Formula & Space group & Theory & Density of electronic states at ε_F [per eV per atom] \\
\hline
Pt2AuGa4 & C2/m & r2SCAN & 0.34 \\